With r²SCAN, we obtain for an In atom (with a share of the trapped electrons; neighbours O at 2.15, 2.19, 2.33 and 2.42 Å; nearest metal Zn at 2.72 Å; 2.77 Å from the defect) at an O vacancy holding one H (charge -1; as H on metal; the missing O was bonded to 2 In and 2 Ga; nearest metals Ga at 2.1 Å, In at 2.4 Å, Ga at 2.4 Å, In at 2.8 Å and In at 3.2 Å) in amorphous InGaZnO4 (cooled at 270 K/ps) (remark: such values missed their lab check, which had only other elements; a learned potential made the glass; it may ionize in a larger cell; metals trap two of the electrons, and in HSE06 such forms are almost never as stable as charge +1; includes a lasting rearrangement of the glass) a C_Q (e²qQ/h) of ¹¹⁵In of -223 MHz and a η$_{Q}$ of 0.87.